Calculated properties

| compound | symmetry | case | method | d_min(Cu–Cu) [Å] |
|---|---|---|---|---|
| Au3Cu2Pd22Y9 | P1 | intermediate defect pair | PBEsol | 4.479 |